formula; symmetry; system; functional; remark; result
NbCo2Pt; I-4m2; -; r2SCAN; -; E_form -0.3 eV/atom
Cs7Mn2F11; Cmmm, orthorhombic; -; r2SCAN+U; -; net magnetic moment μ 0.0 μB/atom
SrSi2O2N2; Cmc21, orthorhombic; -; PBE; -; net magnetic moment μ 0.0 μB/atom
ScZrCl6; Pmma, orthorhombic; -; r2SCAN+rVV10; -; "mass density 2.76 g cm⁻³; decomposition energy (negative if stable) 42 meV per atom; cohesive energy of the solid 4.53 eV/atom; D(E_F) 0.13 per eV per atom"
LiBaI2Br; Cmcm, orthorhombic; -; r2SCAN; -; calculated band-gap energy 3.8 eV
ZnNi3GaRuO8; R3m, rhombohedral; -; r2SCAN+U; -; calculated band-gap energy 0.2 eV
Th3RhIr2P3; P-3m1, trigonal; -; r2SCAN; -; atomic volume 20 A^3/atom
MnPdGa4; F222, orthorhombic; -; r2SCAN; -; E_form -0.2 eV/atom
RbFeO2 (rubidium ferrite); Pna21, orthorhombic; -; r2SCAN+U; -; mass density 4.17 g cm⁻³
LaIrSbH2; P63/mmc; -; r2SCAN; -; "mass density 9.61 g cm⁻³; cohesive energy of the solid 4.48 eV/atom; D(E_F) 0.26 per eV per atom"
PrMn2As3O12; P3, trigonal; -; r2SCAN; "4f moments left out; the magnetic order is undecided"; net magnetic moment μ 0.1 μB/atom
Mg5Tl; Cm, monoclinic; non-spin-polarized; r2SCAN; -; atomic volume 23 A^3/atom
Y2Ni2Sn; P4/mbm; -; the RPA on formation and cohesion (on PBEsol's orbitals); from white Sn; E_f (RPA) -0.63 eV/atom
FeV2S4; C2/m, monoclinic; -; r2SCAN; -; "maximum local magnetic moment 3.28 Bohr magnetons; saturation magnetic polarisation J_s 0.00 T; abs((N_↑ − N_↓)/(N_↑ + N_↓)) at E_F 100 %; E(lowest non-FM order) − E(FM) -54 meV per magnetic atom"
B3O4Cl; C2, monoclinic; -; r2SCAN+rVV10; -; "mass density 2.23 g cm⁻³; decomposition energy (negative if stable) 22 meV per atom; cohesive energy of the solid 6.28 eV/atom"
MnFe2Sn2O7(OH)3; Pmn21, orthorhombic; -; r2SCAN; -; net magnetic moment μ 0.0 μB/atom